{"formula": "VOF", "sg": "No. 40", "xc": "r2SCAN+U", "rate of change of the band gap with pressure [meV/GPa]": -8.0, "theoretical slope of Eg versus the natural logarithm of volume [eV]": 1.32, "theoretical aV (lowest direct gap) [eV]": 1.32, "normalized volume derivative of the magnetic moment, (V/M)(dM/dV)": 0.15, "bulk modulus of elasticity [GPa]": 166}
{"formula": "Ba2MgTe3O12", "sg": "R-3m", "xc": "DFT (r2SCAN)", "rate of change of the band gap with pressure [meV/GPa]": 64.1, "theoretical slope of Eg versus the natural logarithm of volume [eV]": -5.44, "theoretical aV (lowest direct gap) [eV]": -5.79, "bulk modulus of elasticity [GPa]": 84.9}
{"formula": "Fe11O12", "sg": "No. 2", "xc": "r2SCAN+U", "rate of change of the band gap with pressure [meV/GPa]": -9.3, "theoretical slope of Eg versus the natural logarithm of volume [eV]": 1.58, "normalized volume derivative of the magnetic moment, (V/M)(dM/dV)": 0.12, "bulk modulus of elasticity [GPa]": 171}
{"formula": "Zn4OF6", "sg": "No. 186", "xc": "DFT (r2SCAN)", "rate of change of the band gap with pressure [meV/GPa]": 23.8, "theoretical slope of Eg versus the natural logarithm of volume [eV]": -3.14, "theoretical aV (lowest direct gap) [eV]": -3.14, "bulk modulus of elasticity [GPa]": 132}